K2NiF4-type ZnRb₂F₄ [I4/mmm] by r²SCAN+rVV10 → bulk modulus 51 GPa
ZnCu₃Ti [Pnma] by r²SCAN → bulk modulus 148 GPa
W₂Nb₂Ta [I4/mmm] by r²SCAN → mean surface energy of the equilibrium shape 2.863 J/m², flatness of the equilibrium shape 1.12, elongation of the equilibrium shape 1, sphericity of the equilibrium shape 0.95, formation energy of a 5 nm particle 0.325 eV per atom
(0001)-oriented Ga₄GdNa surface [P6̄m2] by r²SCAN (remark: on the Na side of (0001), N next to Na, H to Ga and Na) → barrier to splitting adsorbed NH3 in r2SCAN 1.02 eV, barrier to splitting gaseous NH3 in r2SCAN 0.63 eV, transition-state energy for splitting NH3 in r2SCAN 0.63 eV
SnIn₂ZnP₄ [I4̄2m] by r²SCAN → binding energy of a hydrogen-like donor 7.5 meV, orbital radius of a hydrogen-like donor 75.0 Å, static permittivity that screens a point charge 12.8
Ni₄ScH₄ [I4/m] by r²SCAN → energy of the cheapest swap of two unlike atoms 1.73 eV
Mg₂BaSb₂ [P3̄m1] by a search for surface states (r²SCAN+rVV10) → theoretical reach of empty surface states into the gap 0.00 eV, theoretical reach of filled surface states into the gap 0.00 eV, theoretical part of the gap that surface states fill 0.00 eV
Ba2AgAl7 [P4mm] by r²SCAN → formation energy -0.28 eV/atom
(0 0 1)-oriented Ti₂N surface [Cmcm], same orientation, cut at a different position by GGA-PBEsol → surface energy 2.13 J/m2
Li12Fe4NbO3(HPO4)3(PO4)4(OH) [P1] by r²SCAN+U → theoretical band gap 3.16 eV
Ga₄MgLi [P3̄m1] by r²SCAN → volume 17.9 Å³/atom
Y₂Si₂O₇ [Fd3̄m] by r²SCAN → density 5.17 g/cm³, energy above competing phases 155 meV/atom, cohesive energy 6.74 eV/atom [observed: Y2Si2O7 (phase not stated): density = 4.06 g/cm³]